Relaxed structures from a DFT study of these cases:
- a 2-atom Nb cluster on hydroxylated α-Al2O3(0001), with 15.3 bridging OH per nm²
- a single Nb adatom on hydroxylated α-Al2O3(0001), with 15.3 bridging OH per nm²
- a 3-atom Nb cluster on hydroxylated α-Al2O3(0001), with 15.3 bridging OH per nm²
- a 4-atom Nb cluster on hydroxylated α-Al2O3(0001), with 15.3 bridging OH per nm²
- a 5-atom Nb cluster on hydroxylated α-Al2O3(0001), with 15.3 bridging OH per nm²
- a 6-atom Nb cluster on hydroxylated α-Al2O3(0001), with 15.3 bridging OH per nm²

They can include metastable forms and reference structures, such as a clean host or a free molecule. Learned potentials proposed many of the starting structures, and made any amorphous part.

A slab (Al49H21Nb2O84), relaxed in r2SCAN+rVV10 with the first 35 atoms held:
156
Lattice="12.5758 0 0 -6.2879 10.891 0 0 0 26" pbc="T T F"
Al 0.001 0 2
Al 8.085 1.556 2
Al 3.594 3.112 2
Al -0.897 4.668 2
Al 7.187 6.224 2
Al 2.696 7.78 2
Al -1.796 9.336 2
O 11.002 0.59 2.137
O 1.299 1.069 2.137
O 3.871 1.453 2.137
O 6.511 2.146 2.137
O 9.383 2.625 2.137
O -0.621 3.009 2.137
O 2.019 3.702 2.137
O 4.892 4.181 2.137
O 7.464 4.565 2.137
O -2.472 5.258 2.137
O 0.401 5.737 2.137
O 2.972 6.121 2.137
O 5.612 6.814 2.137
O -4.091 7.293 2.137
O -1.519 7.677 2.137
O 1.121 8.369 2.137
O 3.994 8.848 2.137
O 6.565 9.233 2.137
O -3.37 9.925 2.137
O -0.498 10.404 2.137
O 2.074 10.788 2.137
Al 5.39 1.038 3.002
Al 0.899 2.594 3.002
Al 8.984 4.149 3.002
Al 4.492 5.705 3.002
Al 0.001 7.261 3.002
Al -4.49 8.817 3.002
Al 3.594 10.373 3.002
Al 2.695 0.519 3.28
Al 10.779 2.075 3.281
Al 6.29 3.632 3.282
Al 1.798 5.185 3.281
Al -2.696 6.742 3.28
Al 5.392 8.297 3.281
Al 0.899 9.855 3.278
O 4.28 0.068 4.271
O 6.791 0.558 4.275
O 9.597 0.932 4.279
O -0.218 1.621 4.282
O 2.298 2.114 4.279
O 5.106 2.489 4.28
O 7.87 3.178 4.277
O 10.381 3.672 4.279
O 0.613 4.044 4.28
O 3.375 4.732 4.285
O 5.889 5.225 4.279
O 8.698 5.6 4.279
O -1.113 6.288 4.278
O 1.398 6.783 4.283
O 4.204 7.154 4.281
O 6.968 7.846 4.279
O -3.091 8.338 4.275
O -0.279 8.712 4.272
O 2.477 9.397 4.282
O 4.989 9.893 4.279
O -4.778 10.267 4.276
Al -0.903 4.669 5.149
Al 2.697 7.778 5.145
Al -1.791 9.338 5.129
Al 8.084 1.559 5.152
Al 3.596 3.106 5.158
Al 7.186 6.224 5.16
Al 6.288 10.886 5.154
Al 5.394 1.039 5.609
Al 0.894 2.59 5.61
Al 8.978 4.156 5.614
Al 4.49 5.697 5.616
Al -0.001 7.257 5.604
Al -4.493 8.817 5.616
Al 3.595 10.372 5.607
O -1.503 7.893 6.45
O -3.174 9.839 6.433
O 8.367 0.11 6.458
O 11.185 0.472 6.472
O 1.113 0.96 6.46
O 3.874 1.668 6.47
O 6.703 2.028 6.458
O 9.195 2.519 6.465
O -0.633 3.234 6.461
O 2.203 3.58 6.468
O 4.704 4.07 6.474
O 7.463 4.779 6.47
O -2.295 5.154 6.479
O 0.212 5.626 6.467
O 2.954 6.34 6.471
O 5.791 6.691 6.466
O 8.289 7.182 6.456
O 1.283 8.257 6.49
O 3.801 8.737 6.467
O 6.555 9.457 6.466
O -0.679 10.293 6.462
Al 2.693 0.52 7.384
Al 10.777 2.078 7.382
Al 6.303 3.62 7.398
Al 1.786 5.165 7.382
Al -2.696 6.775 7.422
Al 5.391 8.286 7.378
Al 0.907 9.88 7.393
Al 0 0.03 7.731
Al 8.089 1.546 7.727
Al 3.578 3.134 7.74
Al -0.93 4.666 7.713
Al 7.188 6.23 7.74
Al 2.667 7.775 7.708
Al -1.831 9.315 7.668
H 4.883 0.645 8.534
O -2.925 8.223 8.53
O -4.742 10.449 8.549
O 6.947 0.451 8.57
O 9.631 1.224 8.613
O -0.421 1.567 8.596
O 2.458 1.989 8.597
H 0.34 2.169 8.64
O 5.121 2.653 8.562
O 7.647 3.05 8.632
O 10.455 3.605 8.599
O 0.614 4.204 8.555
O 3.15 4.669 8.621
O 6.055 5.105 8.61
O 1.474 6.698 8.618
O 4.205 7.327 8.564
O 6.752 7.781 8.597
H 7.508 8.393 8.59
O 2.26 9.28 8.624
O 5.109 9.822 8.63
O -2.124 10.88 8.638
H 8.489 3.515 8.7
H 3.906 5.279 8.651
O 8.724 5.89 8.65
O -1.312 6.164 8.652
H -0.454 6.603 8.705
O -0.299 9.048 8.703
H 3.084 9.778 8.655
H 9.133 5.055 8.893
H 0.078 8.193 8.939
H 10.048 0.453 8.999
H -1.855 3.231 9.445
H 7.157 0.193 9.474
H 2.725 1.707 9.476
H 5.318 2.803 9.486
H 0.779 4.373 9.482
H 6.403 4.862 9.472
H 1.824 6.428 9.473
H 4.39 7.514 9.483
H 5.49 9.534 9.467
H -4.478 10.427 9.481
Nb -2.819 8.094 10.543
Nb -1.447 9.792 10.636
H -1.377 8.275 11.878

A slab (Al49H21Nb2O84), relaxed in PBEsol with the first 35 atoms held:
156
Lattice="12.5758 0 0 -6.2879 10.891 0 0 0 26" pbc="T T F"
Al 0.001 0 2
Al 8.085 1.556 2
Al 3.594 3.112 2
Al -0.897 4.668 2
Al 7.187 6.224 2
Al 2.696 7.78 2
Al -1.796 9.336 2
O 11.002 0.59 2.137
O 1.299 1.069 2.137
O 3.871 1.453 2.137
O 6.511 2.146 2.137
O 9.383 2.625 2.137
O -0.621 3.009 2.137
O 2.019 3.702 2.137
O 4.892 4.181 2.137
O 7.464 4.565 2.137
O -2.472 5.258 2.137
O 0.401 5.737 2.137
O 2.972 6.121 2.137
O 5.612 6.814 2.137
O -4.091 7.293 2.137
O -1.519 7.677 2.137
O 1.121 8.369 2.137
O 3.994 8.848 2.137
O 6.565 9.233 2.137
O -3.37 9.925 2.137
O -0.498 10.404 2.137
O 2.074 10.788 2.137
Al 5.39 1.038 3.002
Al 0.899 2.594 3.002
Al 8.984 4.149 3.002
Al 4.492 5.705 3.002
Al 0.001 7.261 3.002
Al -4.49 8.817 3.002
Al 3.594 10.373 3.002
Al 2.695 0.52 3.291
Al 10.781 2.074 3.294
Al 6.29 3.631 3.295
Al 1.797 5.189 3.293
Al -2.694 6.742 3.291
Al 5.39 8.298 3.292
Al 0.898 9.854 3.293
O 4.272 0.073 4.288
O 6.787 0.555 4.29
O 9.6 0.932 4.293
O -0.215 1.622 4.291
O 2.3 2.117 4.29
O 5.111 2.49 4.289
O 7.874 3.174 4.295
O 10.385 3.664 4.293
O 0.619 4.045 4.29
O 3.377 4.741 4.291
O 5.891 5.227 4.286
O 8.708 5.596 4.29
O -1.117 6.289 4.289
O 1.395 6.78 4.289
O 4.211 7.16 4.291
O 6.968 7.844 4.286
O -3.097 8.338 4.281
O -0.287 8.711 4.287
O 2.477 9.404 4.29
O 4.989 9.892 4.285
O -4.776 10.269 4.285
Al 8.085 1.548 5.169
Al 3.6 3.122 5.164
Al -0.892 4.668 5.165
Al 7.19 6.218 5.161
Al 2.69 7.78 5.168
Al -1.802 9.336 5.158
Al 6.285 10.889 5.164
Al 5.388 1.042 5.623
Al 0.911 2.595 5.622
Al 8.991 4.136 5.63
Al 4.493 5.716 5.629
Al -0.011 7.266 5.625
Al -4.497 8.816 5.612
Al 3.587 10.371 5.623
O 8.357 0.114 6.498
O 11.191 0.463 6.489
O 1.12 0.959 6.486
O 3.87 1.7 6.486
O 6.702 2.033 6.485
O 9.218 2.502 6.506
O -0.608 3.215 6.483
O 2.207 3.608 6.492
O 4.723 4.082 6.478
O 7.466 4.777 6.474
O -2.269 5.125 6.495
O 0.205 5.635 6.489
O 2.977 6.365 6.485
O 5.8 6.7 6.501
O 8.293 7.184 6.47
O -1.55 7.889 6.477
O 1.299 8.267 6.478
O 3.803 8.752 6.492
O 6.561 9.442 6.472
O -3.191 9.826 6.466
O -0.697 10.293 6.472
Al 2.711 0.548 7.398
Al 10.819 2.048 7.405
Al 6.302 3.621 7.421
Al 1.806 5.229 7.427
Al -2.71 6.719 7.389
Al 5.381 8.295 7.424
Al 0.858 9.841 7.43
Al 3.591 3.177 7.743
Al 7.187 6.212 7.746
Al -1.839 9.374 7.738
Al 8.071 1.562 7.752
Al -0.88 4.644 7.753
Al 2.672 7.828 7.756
Al -6.258 10.841 7.752
H -0.49 6.853 8.546
H -3.944 8.566 8.542
O 4.066 0.039 8.627
O 6.896 0.457 8.608
O 9.626 1.009 8.641
O 2.375 2.089 8.644
O 5.109 2.655 8.604
O 3.193 4.7 8.638
O 8.738 5.754 8.575
O 1.502 6.721 8.598
O 4.201 7.359 8.647
O 6.837 7.793 8.58
O -0.327 8.877 8.561
O -4.693 10.45 8.564
H 4.859 0.628 8.657
O -0.416 1.473 8.66
H 0.443 1.944 8.695
O 7.691 3.087 8.661
O -2.003 3.513 8.663
H 8.432 3.741 8.687
O 0.658 4.339 8.663
O 6.066 5.095 8.664
H 3.941 5.339 8.707
O -1.275 6.243 8.653
O -3.002 8.252 8.651
O 2.214 9.332 8.677
O 5.229 9.736 8.693
H 2.783 10.128 8.719
H 4.423 10.278 8.797
H 1.107 3.51 8.917
H 7.111 0.155 9.504
H 9.741 1.403 9.522
H 2.743 1.745 9.477
H 5.263 2.957 9.511
H -1.567 3.26 9.497
H 6.517 4.793 9.472
H 8.979 6.095 9.508
H 1.729 6.364 9.473
H 4.281 7.829 9.493
H 6.618 7.841 9.524
H -0.307 8.765 9.538
H -4.524 10.431 9.523
Nb -1.574 6.417 10.877
Nb -2.842 8.047 10.865

A slab (Al49H21Nb2O84), relaxed in rev-vdW-DF2 with the first 35 atoms held:
156
Lattice="12.5758 0 0 -6.2879 10.891 0 0 0 26" pbc="T T F"
Al 0.001 0 2
Al 8.085 1.556 2
Al 3.594 3.112 2
Al -0.897 4.668 2
Al 7.187 6.224 2
Al 2.696 7.78 2
Al -1.796 9.336 2
O 11.002 0.59 2.137
O 1.299 1.069 2.137
O 3.871 1.453 2.137
O 6.511 2.146 2.137
O 9.383 2.625 2.137
O -0.621 3.009 2.137
O 2.019 3.702 2.137
O 4.892 4.181 2.137
O 7.464 4.565 2.137
O -2.472 5.258 2.137
O 0.401 5.737 2.137
O 2.972 6.121 2.137
O 5.612 6.814 2.137
O -4.091 7.293 2.137
O -1.519 7.677 2.137
O 1.121 8.369 2.137
O 3.994 8.848 2.137
O 6.565 9.233 2.137
O -3.37 9.925 2.137
O -0.498 10.404 2.137
O 2.074 10.788 2.137
Al 5.39 1.038 3.002
Al 0.899 2.594 3.002
Al 8.984 4.149 3.002
Al 4.492 5.705 3.002
Al 0.001 7.261 3.002
Al -4.49 8.817 3.002
Al 3.594 10.373 3.002
Al 2.695 0.52 3.3
Al 10.781 2.074 3.302
Al 6.29 3.631 3.302
Al 1.798 5.189 3.301
Al -2.694 6.742 3.299
Al 5.39 8.298 3.3
Al 0.898 9.853 3.301
O 4.272 0.07 4.297
O 6.789 0.555 4.299
O 9.598 0.933 4.302
O -0.216 1.622 4.3
O 2.301 2.117 4.301
O 5.111 2.491 4.299
O 7.872 3.174 4.305
O 10.386 3.664 4.302
O 0.619 4.046 4.301
O 3.376 4.739 4.302
O 5.892 5.227 4.296
O 8.705 5.598 4.299
O -1.118 6.288 4.299
O 1.398 6.781 4.297
O 4.21 7.161 4.301
O 6.967 7.843 4.296
O -3.094 8.338 4.29
O -0.288 8.712 4.296
O 2.476 9.403 4.301
O 4.991 9.892 4.296
O -4.776 10.27 4.296
Al 12.573 -0.001 5.178
Al 8.085 1.549 5.183
Al 3.6 3.121 5.179
Al -0.893 4.668 5.179
Al 7.19 6.219 5.175
Al 2.691 7.78 5.182
Al -1.802 9.335 5.175
Al 5.388 1.041 5.639
Al 0.91 2.596 5.639
Al 8.99 4.137 5.646
Al 4.493 5.715 5.645
Al -0.009 7.264 5.641
Al -4.497 8.817 5.629
Al 3.588 10.372 5.64
O 8.357 0.111 6.518
O 11.19 0.467 6.51
O 1.123 0.961 6.505
O 3.87 1.696 6.505
O 6.701 2.034 6.505
O 9.218 2.503 6.524
O -0.609 3.216 6.505
O 2.205 3.608 6.514
O 4.723 4.082 6.501
O 7.464 4.775 6.495
O -2.272 5.128 6.513
O 0.208 5.636 6.511
O 2.977 6.361 6.505
O 5.798 6.702 6.521
O 8.295 7.186 6.491
O -1.544 7.887 6.502
O 1.3 8.266 6.496
O 3.806 8.754 6.515
O 6.563 9.443 6.495
O -3.192 9.825 6.49
O -0.695 10.294 6.492
Al 2.713 0.545 7.425
Al 10.816 2.052 7.433
Al 6.302 3.62 7.448
Al -2.711 6.721 7.415
Al 0.861 9.84 7.45
Al 1.806 5.225 7.455
Al 5.383 8.297 7.45
Al 8.072 1.562 7.778
Al 3.591 3.172 7.772
Al -0.885 4.649 7.778
Al 7.185 6.212 7.77
Al 2.675 7.825 7.781
Al -1.836 9.37 7.768
Al -6.257 10.846 7.776
O 6.896 0.457 8.638
O 5.111 2.654 8.635
O 8.736 5.754 8.601
O 1.508 6.721 8.63
H -0.504 6.856 8.592
O 6.835 7.788 8.616
H -3.932 8.578 8.592
O -0.319 8.868 8.587
O -4.694 10.442 8.596
O 4.073 0.031 8.659
H 4.858 0.624 8.695
O 9.622 1.02 8.678
O -0.413 1.476 8.688
H 0.432 1.963 8.732
O 2.388 2.08 8.682
O 7.691 3.085 8.691
O -2.011 3.522 8.685
H 8.43 3.734 8.732
O 0.65 4.343 8.692
O 3.193 4.692 8.672
O 6.058 5.102 8.69
O -1.282 6.242 8.686
O 4.204 7.357 8.677
O -2.996 8.253 8.691
O 2.213 9.325 8.708
O 5.236 9.741 8.725
H 3.939 5.326 8.751
H 2.788 10.111 8.77
H 4.432 10.271 8.865
H 1.085 3.536 9.014
H 7.103 0.184 9.545
H 2.755 1.756 9.523
H -1.619 3.296 9.547
H 6.47 4.822 9.525
H 8.961 6.073 9.538
H 1.728 6.388 9.515
H 4.276 7.793 9.541
H 9.729 1.411 9.561
H 5.267 2.925 9.551
H 6.606 7.827 9.557
H -0.256 8.825 9.562
H -4.559 10.496 9.557
Nb -2.837 8.04 10.946
Nb -1.57 6.393 10.956

A slab (Al49H21Nb2O84, net moment 2 μB), relaxed in PBEsol with the first 35 atoms held:
156
Lattice="12.5758 0 0 -6.2879 10.891 0 0 0 26" pbc="T T F"
Al 0.001 0 2
Al 8.085 1.556 2
Al 3.594 3.112 2
Al -0.897 4.668 2
Al 7.187 6.224 2
Al 2.696 7.78 2
Al -1.796 9.336 2
O 11.002 0.59 2.137
O 1.299 1.069 2.137
O 3.871 1.453 2.137
O 6.511 2.146 2.137
O 9.383 2.625 2.137
O -0.621 3.009 2.137
O 2.019 3.702 2.137
O 4.892 4.181 2.137
O 7.464 4.565 2.137
O -2.472 5.258 2.137
O 0.401 5.737 2.137
O 2.972 6.121 2.137
O 5.612 6.814 2.137
O -4.091 7.293 2.137
O -1.519 7.677 2.137
O 1.121 8.369 2.137
O 3.994 8.848 2.137
O 6.565 9.233 2.137
O -3.37 9.925 2.137
O -0.498 10.404 2.137
O 2.074 10.788 2.137
Al 5.39 1.038 3.002
Al 0.899 2.594 3.002
Al 8.984 4.149 3.002
Al 4.492 5.705 3.002
Al 0.001 7.261 3.002
Al -4.49 8.817 3.002
Al 3.594 10.373 3.002
Al 2.697 0.52 3.292
Al 10.779 2.078 3.292
Al 6.288 3.631 3.291
Al 1.796 5.186 3.294
Al -2.692 6.742 3.293
Al 5.39 8.297 3.292
Al 0.898 9.853 3.293
O 4.274 0.066 4.289
O 6.789 0.555 4.285
O 9.602 0.931 4.292
O -0.222 1.623 4.291
O 2.295 2.113 4.286
O 5.107 2.488 4.284
O 7.867 3.181 4.285
O 10.381 3.669 4.287
O 0.616 4.043 4.289
O 3.376 4.736 4.29
O 5.888 5.226 4.285
O 8.702 5.601 4.287
O -1.114 6.29 4.291
O 1.399 6.779 4.289
O 4.21 7.16 4.292
O 6.968 7.848 4.294
O -3.094 8.336 4.288
O -0.279 8.711 4.288
O 2.48 9.403 4.294
O 4.992 9.895 4.293
O -4.773 10.265 4.288
Al 0.003 0.004 5.148
Al 8.082 1.557 5.156
Al 3.595 3.11 5.166
Al -0.897 4.668 5.175
Al 7.189 6.218 5.163
Al 2.692 7.777 5.167
Al -1.791 9.332 5.167
Al 5.385 1.035 5.622
Al 0.9 2.601 5.625
Al 8.982 4.153 5.624
Al 4.484 5.7 5.622
Al -0.002 7.256 5.631
Al -4.485 8.813 5.621
Al 3.587 10.379 5.627
O 8.358 0.118 6.489
O 11.178 0.473 6.524
O 1.119 0.958 6.471
O 3.87 1.681 6.476
O 6.692 2.033 6.473
O 9.191 2.513 6.472
O -0.623 3.227 6.481
O 2.208 3.593 6.485
O 4.709 4.074 6.481
O 7.459 4.791 6.476
O -2.284 5.144 6.483
O 0.217 5.626 6.493
O 2.976 6.352 6.488
O 5.795 6.696 6.484
O 8.295 7.185 6.486
O -1.523 7.901 6.481
O 1.309 8.257 6.488
O 3.813 8.757 6.495
O 6.554 9.455 6.486
O -3.186 9.815 6.483
O -0.683 10.296 6.482
Al 2.72 0.525 7.417
Al 10.765 2.101 7.401
Al 6.29 3.63 7.408
Al 1.801 5.184 7.428
Al -2.689 6.737 7.413
Al 5.387 8.278 7.369
Al 0.889 9.847 7.422
Al 0.028 0.012 7.71
Al 8.045 1.567 7.73
Al 3.575 3.136 7.755
Al -0.919 4.685 7.776
Al 7.165 6.239 7.755
Al 2.671 7.799 7.758
Al -1.823 9.354 7.755
O 6.925 0.442 8.638
O -0.39 1.54 8.636
O 2.43 2.006 8.624
O 5.123 2.641 8.586
O 7.668 3.104 8.635
O 10.517 3.547 8.619
H 8.435 3.727 8.645
O 0.632 4.183 8.594
O 6.027 5.115 8.64
O 8.708 5.752 8.588
O 1.545 6.663 8.643
O 4.237 7.364 8.601
O 6.779 7.804 8.64
O -2.971 8.223 8.628
H 7.593 8.37 8.629
O -0.283 8.857 8.598
O -4.737 10.43 8.589
H 4.854 0.614 8.672
O 9.586 1.14 8.673
H 0.341 2.208 8.711
O 3.184 4.664 8.66
H 3.961 5.271 8.683
O -1.324 6.221 8.659
H -0.564 6.851 8.683
O 2.254 9.318 8.667
H 2.979 9.975 8.729
O -2.204 10.888 8.651
O 5.242 9.825 8.807
H 5.858 9.254 9.328
H 7.327 0.193 9.489
H 2.777 1.732 9.489
H 9.495 1.691 9.515
H 5.304 2.873 9.507
H -1.84 3.238 9.544
H 0.773 4.362 9.535
H 6.433 4.808 9.467
H 8.918 5.936 9.514
H 1.93 6.358 9.481
H 4.373 7.662 9.512
H -2.587 7.927 9.47
H -0.104 9.129 9.508
H -4.612 10.713 9.509
Nb 11.167 0.625 10.492
Nb 10.893 1.774 12.12

A slab (Al49H21Nb2O84, net moment 2 μB), relaxed in rev-vdW-DF2 with the first 35 atoms held:
156
Lattice="12.5758 0 0 -6.2879 10.891 0 0 0 26" pbc="T T F"
Al 0.001 0 2
Al 8.085 1.556 2
Al 3.594 3.112 2
Al -0.897 4.668 2
Al 7.187 6.224 2
Al 2.696 7.78 2
Al -1.796 9.336 2
O 11.002 0.59 2.137
O 1.299 1.069 2.137
O 3.871 1.453 2.137
O 6.511 2.146 2.137
O 9.383 2.625 2.137
O -0.621 3.009 2.137
O 2.019 3.702 2.137
O 4.892 4.181 2.137
O 7.464 4.565 2.137
O -2.472 5.258 2.137
O 0.401 5.737 2.137
O 2.972 6.121 2.137
O 5.612 6.814 2.137
O -4.091 7.293 2.137
O -1.519 7.677 2.137
O 1.121 8.369 2.137
O 3.994 8.848 2.137
O 6.565 9.233 2.137
O -3.37 9.925 2.137
O -0.498 10.404 2.137
O 2.074 10.788 2.137
Al 5.39 1.038 3.002
Al 0.899 2.594 3.002
Al 8.984 4.149 3.002
Al 4.492 5.705 3.002
Al 0.001 7.261 3.002
Al -4.49 8.817 3.002
Al 3.594 10.373 3.002
Al 2.698 0.52 3.3
Al 10.779 2.078 3.3
Al 6.288 3.631 3.299
Al 1.796 5.187 3.302
Al -2.692 6.742 3.301
Al 5.39 8.297 3.3
Al 0.898 9.853 3.301
O 4.274 0.065 4.299
O 6.79 0.555 4.294
O 9.602 0.933 4.302
O -0.223 1.621 4.301
O 2.296 2.112 4.296
O 5.107 2.489 4.295
O 7.866 3.18 4.295
O 10.382 3.669 4.296
O 0.616 4.044 4.299
O 3.375 4.735 4.3
O 5.89 5.226 4.295
O 8.701 5.603 4.296
O -1.114 6.289 4.301
O 1.4 6.779 4.299
O 4.209 7.161 4.301
O 6.967 7.847 4.304
O -3.092 8.336 4.298
O -0.28 8.712 4.298
O 2.479 9.402 4.304
O 4.993 9.895 4.303
O -4.774 10.267 4.298
Al 0.003 0.004 5.164
Al 8.082 1.558 5.17
Al 3.595 3.11 5.181
Al -0.897 4.668 5.187
Al 7.188 6.219 5.178
Al 2.692 7.777 5.182
Al -1.791 9.332 5.182
Al 5.386 1.035 5.639
Al 0.901 2.601 5.641
Al 8.982 4.154 5.64
Al 4.484 5.7 5.638
Al -0.002 7.257 5.647
Al -4.485 8.813 5.638
Al 3.587 10.378 5.643
O 8.359 0.117 6.511
O 11.175 0.474 6.547
O 1.118 0.959 6.494
O 3.869 1.678 6.498
O 6.692 2.035 6.493
O 9.194 2.514 6.492
O -0.623 3.226 6.5
O 2.207 3.595 6.504
O 4.71 4.075 6.502
O 7.458 4.788 6.498
O -2.285 5.148 6.501
O 0.22 5.627 6.511
O 2.974 6.349 6.508
O 5.794 6.698 6.503
O 8.297 7.185 6.506
O -1.523 7.899 6.502
O 1.308 8.26 6.508
O 3.815 8.756 6.515
O 6.554 9.453 6.507
O -3.187 9.816 6.503
O -0.681 10.297 6.503
Al 2.718 0.524 7.444
Al 10.767 2.101 7.427
Al 6.289 3.629 7.436
Al -2.689 6.737 7.441
Al 5.388 8.278 7.398
Al 0.892 9.848 7.45
Al 1.801 5.184 7.454
Al 0.022 0.011 7.739
Al 8.047 1.567 7.753
Al 3.575 3.135 7.781
Al -0.917 4.688 7.797
Al 7.167 6.238 7.78
Al 2.672 7.799 7.784
Al -1.822 9.354 7.781
O 5.121 2.643 8.618
O 10.517 3.555 8.644
O 0.629 4.186 8.625
O 8.708 5.754 8.62
O 4.234 7.36 8.629
O -0.282 8.861 8.63
O -4.741 10.43 8.619
O 6.923 0.447 8.665
H 4.848 0.611 8.717
O 9.586 1.143 8.707
O -0.393 1.54 8.671
O 2.425 2.009 8.651
H 0.342 2.199 8.745
O 7.67 3.101 8.665
H 8.43 3.727 8.687
O 3.184 4.661 8.69
O 6.024 5.119 8.667
H 3.955 5.27 8.724
O -1.321 6.219 8.688
O 1.541 6.668 8.67
H -0.564 6.846 8.726
O 6.778 7.797 8.67
O -2.972 8.227 8.657
H 7.582 8.369 8.673
O 2.26 9.317 8.696
O -2.206 10.885 8.682
O 5.224 9.829 8.826
H 2.989 9.964 8.773
H 5.812 9.281 9.392
H 7.293 0.216 9.534
H 9.476 1.694 9.537
H 2.734 1.762 9.537
H 5.298 2.856 9.544
H 6.391 4.839 9.52
H 8.911 5.924 9.55
H 1.887 6.391 9.533
H 4.374 7.624 9.55
H -2.624 7.957 9.522
H -0.108 9.114 9.547
H -4.598 10.686 9.544
H -1.839 3.28 9.572
H 0.77 4.36 9.568
Nb 11.175 0.645 10.584
Nb 10.896 1.809 12.213

A slab (Al49H21Nb3O84, net moment 1 μB), relaxed in r2SCAN+rVV10 with the first 35 atoms held:
157
Lattice="12.5758 0 0 -6.2879 10.891 0 0 0 26" pbc="T T F"
Al 0.001 0 2
Al 8.085 1.556 2
Al 3.594 3.112 2
Al -0.897 4.668 2
Al 7.187 6.224 2
Al 2.696 7.78 2
Al -1.796 9.336 2
O 11.002 0.59 2.137
O 1.299 1.069 2.137
O 3.871 1.453 2.137
O 6.511 2.146 2.137
O 9.383 2.625 2.137
O -0.621 3.009 2.137
O 2.019 3.702 2.137
O 4.892 4.181 2.137
O 7.464 4.565 2.137
O -2.472 5.258 2.137
O 0.401 5.737 2.137
O 2.972 6.121 2.137
O 5.612 6.814 2.137
O -4.091 7.293 2.137
O -1.519 7.677 2.137
O 1.121 8.369 2.137
O 3.994 8.848 2.137
O 6.565 9.233 2.137
O -3.37 9.925 2.137
O -0.498 10.404 2.137
O 2.074 10.788 2.137
Al 5.39 1.038 3.002
Al 0.899 2.594 3.002
Al 8.984 4.149 3.002
Al 4.492 5.705 3.002
Al 0.001 7.261 3.002
Al -4.49 8.817 3.002
Al 3.594 10.373 3.002
Al 2.694 0.519 3.281
Al 10.782 2.075 3.283
Al 6.29 3.633 3.283
Al 1.796 5.186 3.283
Al -2.695 6.742 3.283
Al 5.391 8.298 3.282
Al 0.898 9.854 3.279
O 4.274 0.067 4.278
O 6.79 0.562 4.28
O 9.597 0.933 4.277
O -0.215 1.622 4.279
O 2.299 2.115 4.278
O 5.104 2.489 4.284
O 7.869 3.178 4.283
O 10.384 3.674 4.282
O 0.615 4.044 4.277
O 3.38 4.732 4.284
O 5.891 5.225 4.282
O 8.7 5.6 4.281
O -1.114 6.289 4.28
O 1.399 6.782 4.273
O 4.208 7.155 4.278
O 6.969 7.842 4.281
O -3.096 8.336 4.274
O -0.287 8.716 4.277
O 2.482 9.402 4.277
O 4.992 9.895 4.277
O -4.777 10.267 4.277
Al 8.089 1.561 5.148
Al 2.696 7.775 5.139
Al -1.805 9.331 5.146
Al 0.004 0.001 5.154
Al 3.587 3.112 5.156
Al -0.891 4.668 5.158
Al 7.189 6.222 5.156
Al 5.378 1.05 5.601
Al 0.897 2.597 5.614
Al 8.993 4.156 5.618
Al 4.489 5.7 5.619
Al -0.008 7.253 5.61
Al -4.5 8.814 5.616
Al 3.606 10.372 5.603
O 1.312 8.271 6.437
O 8.369 0.121 6.458
O 11.186 0.481 6.463
O 1.105 0.96 6.458
O 3.866 1.671 6.476
O 6.696 2.024 6.479
O 9.206 2.517 6.468
O -0.616 3.236 6.469
O 2.205 3.593 6.468
O 4.715 4.062 6.479
O 7.47 4.787 6.468
O -2.285 5.154 6.481
O 0.215 5.627 6.461
O 2.967 6.341 6.463
O 5.794 6.695 6.472
O 8.296 7.188 6.473
O -1.524 7.905 6.46
O 3.809 8.743 6.465
O 6.556 9.454 6.463
O -3.187 9.813 6.458
O -0.694 10.318 6.46
Al 0.894 9.866 7.294
Al 2.665 0.502 7.383
Al 10.799 2.08 7.399
Al 6.31 3.626 7.38
Al 1.796 5.19 7.425
Al -2.705 6.749 7.415
Al 5.396 8.294 7.404
Al 12.538 0.016 7.729
Al 8.114 1.569 7.726
Al 3.571 3.124 7.721
Al -0.908 4.688 7.73
Al 7.155 6.239 7.73
Al 2.701 7.785 7.699
Al -1.814 9.358 7.718
H -0.089 7.949 8.541
O -0.224 8.918 8.549
O 6.981 0.427 8.645
O 9.632 1.085 8.559
O -0.416 1.544 8.621
O 2.425 1.998 8.579
O 5.12 2.579 8.608
O 7.662 3.078 8.617
O -2.044 3.556 8.608
O 0.623 4.233 8.594
O 3.176 4.635 8.626
O 6.034 5.08 8.606
O 8.684 5.786 8.604
O -1.288 6.24 8.564
O 1.534 6.718 8.551
O 4.217 7.326 8.566
O 6.757 7.762 8.625
O -2.923 8.236 8.612
O 2.29 9.345 8.6
O 5.11 9.782 8.595
H 3.06 9.95 8.618
O -4.794 10.419 8.553
O -2.285 10.843 8.634
H 6.183 0.976 8.677
H 0.341 2.151 8.65
H 8.408 3.699 8.685
H 3.9 5.278 8.689
H 7.505 8.381 8.654
H 4.556 0.719 8.799
H 9.765 1.246 9.494
H 2.641 1.791 9.49
H 5.242 2.948 9.487
H -1.699 3.274 9.458
H 0.804 4.503 9.496
H 6.413 4.837 9.454
H 8.79 6.102 9.504
H -1.343 6.353 9.529
H 1.567 6.702 9.521
H 4.325 7.52 9.498
H -2.615 8.101 9.522
H 5.412 9.535 9.472
H -4.577 10.579 9.471
Nb 0.942 9.653 10.446
Nb -0.27 7.956 11.735
Nb 1.266 8.921 12.835
